First-principles data

## OH-terminated amorphous SiO2 (4.1 OH nm⁻²), reaction [C5H9O2]* + MoCl5 → Cl* + [C5H9O2]MoCl4 at a full inhibitor layer of pivalic acid (bound by tBuCOOH + OH* → C5H9O2* + H2O; 2.8 per nm²), cell footprint 1.45 nm², gas pressure set to 10 Pa
transition-state theory on HSE06-D3(BJ)//r2SCAN+rVV10 results
remark: not checked against measurements; an unconfirmed saddle; one patch of a glass that a learned potential made; the slab has a lower form; with estimated vibrations
log10 of the net rate per site in s⁻¹, ignoring competing reactions (250 °C): -2.3
log10 of the net rate per site in s⁻¹, ignoring competing reactions (400 °C): -1.9
log10 of the net rate per site in s⁻¹, ignoring competing reactions (550 °C): -1.6